With DFT-LDA, we obtain for Ga2NCl in P-6m2 (at p = 8 GPa) a calculated band gap of 0.00 eV. Calculations on Mg4SnGeSi2N8 in P1 with PET-OMat-S (machine-learned potential) yield a formation energy of -0.86 eV atom⁻¹.